Simulation summary

* Co3Ge [Fm-3m]: r²SCAN log moment slope with log volume 0.95, hydrostatic bulk modulus 198 GPa
* Co2Ni3Cu [P4/mmm, tetragonal]: r²SCAN log moment slope with log volume 0.52, hydrostatic bulk modulus 211 GPa
* Co2Te [Cmcm]: r2SCAN+rVV10 log moment slope with log volume 0.29, hydrostatic bulk modulus 37.8 GPa
* VMn2Rh [P4/mmm, tetragonal]: r²SCAN log moment slope with log volume 0.75, hydrostatic bulk modulus 147 GPa
* Ti6IrAu [Pm-3, cubic]: r²SCAN log moment slope with log volume 1.68, hydrostatic bulk modulus 160 GPa
* MnAl3 [P42/mnm, tetragonal]: r²SCAN log moment slope with log volume 2.16, hydrostatic bulk modulus 91.8 GPa
* VPd2Cu2 [C2/m, monoclinic]: r²SCAN log moment slope with log volume 3.30, hydrostatic bulk modulus 166 GPa
* Ni8Zn2Sn [C2/m, monoclinic]: r²SCAN log moment slope with log volume 4.72, hydrostatic bulk modulus 182 GPa
* CrTi3S8 [R-3m, rhombohedral]: r2SCAN+rVV10 log moment slope with log volume 0.17, hydrostatic bulk modulus 29.9 GPa
* HfTi2Ir [Immm, orthorhombic]: r²SCAN log moment slope with log volume 2.27, hydrostatic bulk modulus 155 GPa
* MnRuAs2 [Pmn21, orthorhombic]: r²SCAN log moment slope with log volume 0.99, hydrostatic bulk modulus 116 GPa
* TiCo4Al3 [I4/mmm, tetragonal]: r²SCAN log moment slope with log volume 2.55, hydrostatic bulk modulus 175 GPa